* CaAl2O(BO3)2 (R-3c): r²SCAN shifted to the HSE06 gap onset of direct absorption at 1 per μm 6.87 eV, calculated onset above band gap 0.28 eV, onset of direct absorption at 10 per μm 8.33 eV, direct absorption at 589 nm 0.00 per μm, efficiency of an ideal solar cell 0.5 μm thick by direct absorption 0.0 %
* monoclinic K₂Hg₂PtCl₈ (C2/m, #12): r²SCAN+rVV10 shifted to the HSE06 gap onset of direct absorption at 1 per μm 3.50 eV, calculated onset above band gap 0.28 eV, onset of direct absorption at 10 per μm 5.32 eV, direct absorption at 589 nm 0.00 per μm, efficiency of an ideal solar cell 0.5 μm thick by direct absorption 1.2 %
* monoclinic AgPb₂Br₅ (C2/c, #15): r²SCAN+rVV10 shifted to the HSE06 gap onset of direct absorption at 1 per μm 3.37 eV, calculated onset above band gap 0.36 eV, onset of direct absorption at 10 per μm 3.96 eV, direct absorption at 589 nm 0.00 per μm, efficiency of an ideal solar cell 0.5 μm thick by direct absorption 2.2 %
* (ClF2)(AsF6) (C2/c): r²SCAN+rVV10 shifted to the HSE06 gap onset of direct absorption at 1 per μm 5.87 eV, calculated onset above band gap 0.16 eV, onset of direct absorption at 10 per μm 6.44 eV, direct absorption at 589 nm 0.00 per μm, efficiency of an ideal solar cell 0.5 μm thick by direct absorption 0.0 %
* monoclinic Ba₂(PO₄)I (P2₁/c, #14): r²SCAN shifted to the HSE06 gap onset of direct absorption at 1 per μm 5.53 eV, calculated onset above band gap 0.06 eV, onset of direct absorption at 10 per μm 5.99 eV, direct absorption at 589 nm 0.00 per μm, efficiency of an ideal solar cell 0.5 μm thick by direct absorption 0.0 %
* orthorhombic LiZn₂F₅ (Cmcm, #63): r²SCAN shifted to the HSE06 gap onset of direct absorption at 1 per μm 7.71 eV, calculated onset above band gap 1.12 eV, onset of direct absorption at 10 per μm 8.17 eV, direct absorption at 589 nm 0.00 per μm, efficiency of an ideal solar cell 0.5 μm thick by direct absorption 0.0 %
* orthorhombic BaCdScF₇ (Cmcm, #63): r²SCAN shifted to the HSE06 gap onset of direct absorption at 1 per μm 7.52 eV, calculated onset above band gap 0.36 eV, onset of direct absorption at 10 per μm 8.27 eV, direct absorption at 589 nm 0.00 per μm, efficiency of an ideal solar cell 0.5 μm thick by direct absorption 0.0 %
* Rb2NaTiCl6 (C2/m): r²SCAN+U+rVV10 shifted to the HSE06 gap onset of direct absorption at 1 per μm 3.53 eV, calculated onset above band gap 0.73 eV, onset of direct absorption at 10 per μm 4.77 eV, direct absorption at 589 nm 0.00 per μm, efficiency of an ideal solar cell 0.5 μm thick by direct absorption 0.4 %
* orthorhombic Ca₂(AsO₄)Cl (Pbcm, #57): r²SCAN shifted to the HSE06 gap onset of direct absorption at 1 per μm 6.27 eV, calculated onset above band gap 0.50 eV, onset of direct absorption at 10 per μm 6.99 eV, direct absorption at 589 nm 0.00 per μm, efficiency of an ideal solar cell 0.5 μm thick by direct absorption 0.0 %
* monoclinic K₂Mn₂C₁₂O₁₂·2H₂O (P2₁/c, #14): r²SCAN+rVV10 shifted to the HSE06 gap onset of direct absorption at 1 per μm 3.29 eV, calculated onset above band gap 0.01 eV, onset of direct absorption at 10 per μm 3.33 eV, direct absorption at 589 nm 0.00 per μm, efficiency of an ideal solar cell 0.5 μm thick by direct absorption 1.0 %
* monoclinic Cd(H₂PO₂)₂ (C2/c, #15): r²SCAN+rVV10 shifted to the HSE06 gap onset of direct absorption at 1 per μm 6.47 eV, calculated onset above band gap 0.11 eV, onset of direct absorption at 10 per μm 6.98 eV, direct absorption at 589 nm 0.00 per μm, efficiency of an ideal solar cell 0.5 μm thick by direct absorption 0.0 %
* tetragonal SrMg₂V₂O₈ (I4₁cd, #110): r²SCAN shifted to the HSE06 gap onset of direct absorption at 1 per μm 5.29 eV, calculated onset above band gap 0.07 eV, onset of direct absorption at 10 per μm 5.31 eV, direct absorption at 589 nm 0.00 per μm, efficiency of an ideal solar cell 0.5 μm thick by direct absorption 0.0 %
* rhombohedral PbInCl₃ (R3̄, #148): r²SCAN+rVV10 shifted to the HSE06 gap onset of direct absorption at 1 per μm 3.26 eV, calculated onset above band gap 0.25 eV, onset of direct absorption at 10 per μm 3.41 eV, direct absorption at 589 nm 0.00 per μm, efficiency of an ideal solar cell 0.5 μm thick by direct absorption 2.3 %
* rhombohedral LiTl₂Rh₃F₁₂ (R3̄m, #166): r²SCAN shifted to the HSE06 gap onset of direct absorption at 1 per μm 3.64 eV, calculated onset above band gap 0.18 eV, onset of direct absorption at 10 per μm 3.86 eV, direct absorption at 589 nm 0.00 per μm, efficiency of an ideal solar cell 0.5 μm thick by direct absorption 0.8 %
* monoclinic LaAtCl₂ (P2₁/m, #11): r²SCAN shifted to the HSE06 gap + SOC onset of direct absorption at 1 per μm 2.97 eV, calculated onset above band gap 0.09 eV, onset of direct absorption at 10 per μm 3.68 eV, direct absorption at 589 nm 0.00 per μm, efficiency of an ideal solar cell 0.5 μm thick by direct absorption 5.0 %
* monoclinic Ca₅MgBr₁₂ (C2/m, #12): r²SCAN+rVV10 shifted to the HSE06 gap onset of direct absorption at 1 per μm 5.83 eV, calculated onset above band gap 0.18 eV, onset of direct absorption at 10 per μm 6.30 eV, direct absorption at 589 nm 0.00 per μm, efficiency of an ideal solar cell 0.5 μm thick by direct absorption 0.0 %
* rhombohedral B₂O₃ (R3̄c, #167): r²SCAN+rVV10 shifted to the HSE06 gap onset of direct absorption at 1 per μm 6.89 eV, calculated onset above band gap 0.25 eV, onset of direct absorption at 10 per μm 7.39 eV, direct absorption at 589 nm 0.00 per μm, efficiency of an ideal solar cell 0.5 μm thick by direct absorption 0.0 %
* tetragonal CaZnGe₂N₄ (I4̄, #82): r²SCAN shifted to the HSE06 gap onset of direct absorption at 1 per μm 3.15 eV, calculated onset above band gap 0.07 eV, onset of direct absorption at 10 per μm 4.48 eV, direct absorption at 589 nm 0.00 per μm, efficiency of an ideal solar cell 0.5 μm thick by direct absorption 3.2 %
* orthorhombic Ba₂Lu₂O₅ (Ima2, #46): r²SCAN shifted to the HSE06 gap onset of direct absorption at 1 per μm 4.57 eV, calculated onset above band gap 0.77 eV, onset of direct absorption at 10 per μm 5.95 eV, direct absorption at 589 nm 0.00 per μm, efficiency of an ideal solar cell 0.5 μm thick by direct absorption 0.0 %
* triclinic C₁₆H₁₆O₆ (P1̄, #2): r²SCAN+rVV10 shifted to the HSE06 gap onset of direct absorption at 1 per μm 3.97 eV, calculated onset above band gap 0.16 eV, onset of direct absorption at 10 per μm 3.97 eV, direct absorption at 589 nm 0.00 per μm, efficiency of an ideal solar cell 0.5 μm thick by direct absorption 0.0 %
* RbLiSeO3·2H2O (P1): r²SCAN shifted to the HSE06 gap onset of direct absorption at 1 per μm 6.37 eV, calculated onset above band gap 0.39 eV, onset of direct absorption at 10 per μm 6.44 eV, direct absorption at 589 nm 0.00 per μm, efficiency of an ideal solar cell 0.5 μm thick by direct absorption 0.0 %
* orthorhombic Rb₂ZrF₆ (Cmcm, #63): r²SCAN shifted to the HSE06 gap onset of direct absorption at 1 per μm 8.27 eV, calculated onset above band gap 0.11 eV, onset of direct absorption at 10 per μm 8.96 eV, direct absorption at 589 nm 0.00 per μm, efficiency of an ideal solar cell 0.5 μm thick by direct absorption 0.0 %
* trigonal ordered K₁.₅Na₀.₅AgH₃ (P3̄m1, #164): r²SCAN shifted to the HSE06 gap onset of direct absorption at 1 per μm 3.19 eV, calculated onset above band gap 0.44 eV, onset of direct absorption at 10 per μm 3.90 eV, direct absorption at 589 nm 0.00 per μm, efficiency of an ideal solar cell 0.5 μm thick by direct absorption 3.4 %
* monoclinic Al₂TiI₂Br₆ (C2/m, #12): r²SCAN+U+rVV10 shifted to the HSE06 gap onset of direct absorption at 1 per μm 3.97 eV, calculated onset above band gap 0.99 eV, onset of direct absorption at 10 per μm 5.18 eV, direct absorption at 589 nm 0.00 per μm, efficiency of an ideal solar cell 0.5 μm thick by direct absorption 0.2 %
* C18H17N3OS (P-1): r²SCAN+rVV10 shifted to the HSE06 gap onset of direct absorption at 1 per μm 3.70 eV, calculated onset above band gap 0.08 eV, onset of direct absorption at 10 per μm 3.70 eV, direct absorption at 589 nm 0.00 per μm, efficiency of an ideal solar cell 0.5 μm thick by direct absorption 0.6 %
* Ca2FeAl2Si3O12(OH) (P21/m): r²SCAN+U shifted to the HSE06 gap onset of direct absorption at 1 per μm 3.99 eV, calculated onset above band gap 0.25 eV, onset of direct absorption at 10 per μm 4.98 eV, direct absorption at 589 nm 0.00 per μm, efficiency of an ideal solar cell 0.5 μm thick by direct absorption 0.1 %
* trigonal NaLuP₂Se₆ (P3̄1c, #163): r²SCAN+rVV10 shifted to the HSE06 gap onset of direct absorption at 1 per μm 3.16 eV, calculated onset above band gap 0.09 eV, onset of direct absorption at 10 per μm 3.44 eV, direct absorption at 589 nm 0.00 per μm, efficiency of an ideal solar cell 0.5 μm thick by direct absorption 3.0 %
* monoclinic RbK₂GeSe₃ (C2/m, #12): r²SCAN+rVV10 shifted to the HSE06 gap onset of direct absorption at 1 per μm 2.92 eV, calculated onset above band gap 0.05 eV, onset of direct absorption at 10 per μm 3.25 eV, direct absorption at 589 nm 0.00 per μm, efficiency of an ideal solar cell 0.5 μm thick by direct absorption 5.4 %
* monoclinic KCrSnO₄ (Pm, #6): r²SCAN+U shifted to the HSE06 gap onset of direct absorption at 1 per μm 4.87 eV, calculated onset above band gap 0.64 eV, onset of direct absorption at 10 per μm 5.17 eV, direct absorption at 589 nm 0.00 per μm, efficiency of an ideal solar cell 0.5 μm thick by direct absorption 0.0 %
* monoclinic C₃H₆N₂O₄ (P2₁/c, #14): r²SCAN+rVV10 shifted to the HSE06 gap onset of direct absorption at 1 per μm 5.59 eV, calculated onset above band gap 0.05 eV, onset of direct absorption at 10 per μm 5.79 eV, direct absorption at 589 nm 0.00 per μm, efficiency of an ideal solar cell 0.5 μm thick by direct absorption 0.0 %
* triclinic C₈H₉NO₄S (P1̄, #2): r²SCAN+rVV10 shifted to the HSE06 gap onset of direct absorption at 1 per μm 3.91 eV, calculated onset above band gap 0.14 eV, onset of direct absorption at 10 per μm 3.99 eV, direct absorption at 589 nm 0.00 per μm, efficiency of an ideal solar cell 0.5 μm thick by direct absorption 0.1 %
* Y6NpO12 (R-3): r²SCAN shifted to the HSE06 gap onset of direct absorption at 1 per μm 4.44 eV, calculated onset above band gap 0.53 eV, onset of direct absorption at 10 per μm 4.85 eV, direct absorption at 589 nm 0.00 per μm, efficiency of an ideal solar cell 0.5 μm thick by direct absorption 0.0 %